DFT results

- monoclinic ZrO2 (space group P21/c), Cl on O's site next to Mg on Zr's site, charge +3, on the O site with 3 Zr at 2.05 to 2.16 Å: r2SCAN meta-GGA (remark: such values missed their lab check, which had only other elements) Zr 3d XPS binding energy shift from the pristine host (initial-state approximation, one atom 3.0 Å away from the defect center) 0.84 eV, Zr 3d XPS binding energy shift from the pristine host (initial-state approximation, one atom 3.4 Å away from the defect center) 0.52 eV, Zr 3d XPS binding energy shift from the pristine host (initial-state approximation, one atom 3.9 Å away from the defect center) 0.82 eV